At the HSE06+D3(BJ) level, In2Te3 (space group Imm2) shows a theoretical band gap E_g of 0.93 eV. In the lab, In2Te3 (F-43m) shows a band gap of 1.0 eV (298 K).

According to BEEF-vdW, Rh3NiGa2 (space group P-3m1) (-3% uniaxial strain along [1-100]) has a density of electronic states g(E) within roughly 0.2 eV on either side of the Fermi level of 0.797 states/eV per atom, a spin polarisation of the electronic states near the Fermi level of -43.66 % and a maximum atom-resolved spin moment of 0.680 μB.

At the MACE-MPA-0+D3(BJ) (machine-learned potential) level, Sn2TeS6 (space group P-31m) shows a V/N of 23.2 Å³/atom.

At the r2SCAN meta-GGA level, Fe5Co2Ni (space group P4/mmm) (remark: doubtful: it includes the strain energy of another functional's geometry) shows a total energy with respect to the I4/mmm-ordered phase of -1.553 meV/atom.